rhombohedral PbSnSSe (space group R3m, No. 160), (11-20) surface plane, 4.3 Å slab | PBE0@PBE | electron affinity χ 2.86 eV